Computed values

| crystal | space group | system | observed | functional | remark | result |
|---|---|---|---|---|---|---|
| Ni4GeSi3 | R3, rhombohedral | +1% biaxial strain in the (0001) plane, other dimensions held | - | PBEsol | - | electronic density of states near the Fermi level (within about 0.2 eV) 0.346 states/eV per atom; ΔE vs. the undeformed cell 2.897 meV/atom; average in-plane stress (tensile positive) 3.940 GPa |
| SrRuO3 | I4/mcm, tetragonal | - | SrRuO3 (perovskite, Pnma): ordered moment 1.4 μB (for Ru, neutron diffraction) | PBEsol | - | electronic density of states near the Fermi level (within about 0.2 eV) 0.530 states/eV per atom; spin polarization around the Fermi energy -20.18 %; highest spin moment of any atom 0.868 μB |
| Pd4GeSi | P-6m2 | on the lattice of Ni4GeSi | - | r²SCAN+rVV10 | - | electronic density of states near the Fermi level (within about 0.2 eV) 0.293 states/eV per atom |
| PtGe | Pm-3m, cubic | - | - | PBE | - | electronic density of states near the Fermi level (within about 0.2 eV) 0.501 states/eV per atom; average Fermi velocity 7.624 10⁵ m/s; Hill shear modulus 7.72 GPa; Young's modulus (Voigt–Reuss–Hill average) 22.75 GPa; elastic modulus C11 160.3 GPa; elastic modulus C12 131.9 GPa |
| Ti3Zn | Pmm2, orthorhombic | +1.5% biaxial strain in the (001) plane | - | LDA (VWN) | - | electronic density of states near the Fermi level (within about 0.2 eV) 1.075 states/eV per atom; average Fermi velocity 1.479 10⁵ m/s |
| Sc2ZnSi | P4/mmm, tetragonal | at 4.5 GPa | - | AM05 | - | electronic density of states near the Fermi level (within about 0.2 eV) 0.631 states/eV per atom; average Fermi velocity 2.947 10⁵ m/s |
| C11b Cr2Al | I4/mmm, tetragonal | - | - | LDA (VWN) | - | electronic density of states near the Fermi level (within about 0.2 eV) 0.887 states/eV per atom; average Fermi velocity 2.611 10⁵ m/s |
| SrPbGe2O6 | P4/mmm, tetragonal | +1.5% uniaxial strain along [001] | - | PBE | - | electronic density of states near the Fermi level (within about 0.2 eV) 0.013 states/eV per atom |
| TaWC2 | R-3m, rhombohedral | - | - | PBEsol | - | electronic density of states near the Fermi level (within about 0.2 eV) 0.369 states/eV per atom; average Fermi velocity 7.542 10⁵ m/s |
| VNbO4 | P-4m2, tetragonal | - | - | WC | - | electronic density of states near the Fermi level (within about 0.2 eV) 0.278 states/eV per atom; spin polarization around the Fermi energy 81.22 %; highest spin moment of any atom 1.587 μB |
| MoReS3Se | P3m1 | - | - | rev-vdW-DF2 | - | electronic density of states near the Fermi level (within about 0.2 eV) 0.416 states/eV per atom |
| InNb2AsS4 | P-3m1, trigonal | - | - | PBEsol | doubtful | electronic density of states near the Fermi level (within about 0.2 eV) 0.381 states/eV per atom |
| Ge2SbGaTe5 | P3m1 | at 3 GPa | - | PBEsol | - | electronic density of states near the Fermi level (within about 0.2 eV) 0.281 states/eV per atom |
| W6PtAl | Pm-3, cubic | - | - | PBEsol | - | electronic density of states near the Fermi level (within about 0.2 eV) 0.422 states/eV per atom |
| VMoH | Cm | on the lattice of TiMoH | - | LDA | - | electronic density of states near the Fermi level (within about 0.2 eV) 0.427 states/eV per atom; average Fermi velocity 5.000 10⁵ m/s |
| SnSi2CGe2 | P3m1, trigonal | - | - | LDA | - | electronic density of states near the Fermi level (within about 0.2 eV) 0.271 states/eV per atom |
| B2 RuAl | Pm-3m | -1% uniaxial strain along [111] | - | PBEsol | - | electronic density of states near the Fermi level (within about 0.2 eV) 0.803 states/eV per atom; average Fermi velocity 5.518 10⁵ m/s |
| Hf2TiMoSi4 | Pmmm, orthorhombic | at 12 GPa | - | PW91 | - | electronic density of states near the Fermi level (within about 0.2 eV) 0.589 states/eV per atom |
| VAl | P4/mmm, tetragonal | - | - | WC | - | electronic density of states near the Fermi level (within about 0.2 eV) 0.723 states/eV per atom; average Fermi velocity 3.576 10⁵ m/s |
| B1 TiC | - | - | - | PBEsol | - | electronic density of states near the Fermi level (within about 0.2 eV) 0.150 states/eV per atom; Drude ħω_p (rms average over x, y and z) 3.605 eV; directionally averaged resistivity–mean free path product 23.47 10⁻¹⁶ Ω m²; average Fermi velocity 5.640 10⁵ m/s |
| PtSbTe3 | R-3m, rhombohedral | - | - | PBEsol | - | electronic density of states near the Fermi level (within about 0.2 eV) 0.499 states/eV per atom |
| CuSbF4 | Cmmm, orthorhombic | at 2 GPa | - | PBEsol | doubtful | electronic density of states near the Fermi level (within about 0.2 eV) 0.439 states/eV per atom |
| KSc3VP4 | P-43m, cubic | +2.4% biaxial strain in the (001) plane | - | LDA | - | electronic density of states near the Fermi level (within about 0.2 eV) 1.113 states/eV per atom; ΔE vs. the undeformed cell 4.578 meV/atom; average in-plane stress (tensile positive) 1.235 GPa |
| ZrTiN2 | P4/mmm, tetragonal | - | - | PBEsol | - | electronic density of states near the Fermi level (within about 0.2 eV) 0.399 states/eV per atom |